- anti-Ruddlesden-Popper Ca$_{4}$Sb$_{2}$O, calcium self-interstitial, growth conditions most conducive to defect formation: r2SCAN+rVV10 with HSE06 band edges (remark: further charges may be stable) charge-state +2 formation energy (E$_{F}$ at the VB maximum) -0.49 eV, charge-state +1 formation energy (E$_{F}$ at the VB maximum) 1.02 eV